Calculated properties

A surface Mo atom (bonded to O and 10 Mo, and to N of the adsorbate; 0.9 Å below the adsorbate-free surface's top heavy atom; one of 2 alike) beside reacted ZrCp(NMe2)3 (split into C9H17N2Zr (on Mo and O) and C2H6N (on Mo)) on (110) surface of molybdenum with a 2×1 superstructure of oxygen in threefold hollows at half-monolayer coverage (coverage 0.89 × 10¹⁴ cm⁻²) was studied in r2SCAN on r2SCAN+rVV10 geometries (remark: other products may be lower), where its Q_Bader of Mo (ground state) equals 0.48 e and its q_Bader(Mo) with the core hole (hole charge included) equals 0.05 e.